Simulation summary

formula & symmetry & case & theory & cell volume per atom [Å^3/atom] \\
\hline
hexagonal Mg$_3$La$_3$NiPd$_2$ & P-62m, hexagonal & - & MACE-MPA-0 (machine-learned potential) & 24.1 \\
Sc3CoAl & P63/mmc & - & MACE-MPA-0 (machine-learned potential) & 19.9 \\
Pb2Cd2SnSe5 & P1 & - & MACE-MPA-0 (machine-learned potential) & 27.0 \\
tetragonal Lu$_2$FeGaC & P4/mmm, tetragonal & - & r2SCAN+rVV10 & 16.4 \\
Hg4SSeTe2 & I-4 & - & MACE-MPA-0 (machine-learned potential) & 33.0 \\
orthorhombic Li$_2$InBS$_4$ & Aem2, orthorhombic & - & r²SCAN & 18.9 \\
orthorhombic CsY$_2$H$_7$ & Cmmm, orthorhombic & - & r²SCAN & 16.9 \\
tetragonal WSbBi & I4/mmm, tetragonal & +0.8% [001] uniaxial strain & rev-vdW-DF2 & 25.7 \\
monoclinic AgCd$_2$GaSe$_4$ & Cm, monoclinic & - & r²SCAN & 27.0 \\
BaCa4Te3Se2 & Cm & - & PBEsol & 30.7 \\
RuFeIr4 & Pmmm & - & LDA & 13.1 \\
tetragonal Sr$_2$Pt$_4$SnGeSi$_2$ & P-4m2, tetragonal & - & PBEsol & 19.4 \\